DFT results

Within r2SCAN meta-GGA, Al5 Ga1 O9 (P-3) is found to have a weighted surface energy γ̄ (Wulff shape) of 1.81 J/m2, a largest {hkl} Wulff area fraction of 27 %, a particle flatness (Wulff model) of 1.35, a Wulff shape elongation of 1, a Wulff shape sphericity Ψ of 0.92 and a formation energy E_f of 5 nm NPs of -2.969 eV per atom.